gaseous [Sr(OH)2]2 by PBE0-D3(BJ) -> smallest Sr-O interatomic distance, central atom to ligand 2.176 Å, longest center-to-ligand Sr-O distance 2.512 Å, IAO partial charge of the central Sr atom 1.86 e, net atomic charge of the central strontium atom by Bader partitioning 1.66 e, central atom–central atom distance 3.208 Å
gaseous [Sr(OMe)2]2 by PBE0-D3(BJ) -> smallest Sr-O interatomic distance, central atom to ligand 2.174 Å, longest center-to-ligand Sr-O distance 2.516 Å, IAO partial charge of the central Sr atom 1.87 e, net atomic charge of the central strontium atom by Bader partitioning 1.65 e, central atom–central atom distance 3.180 Å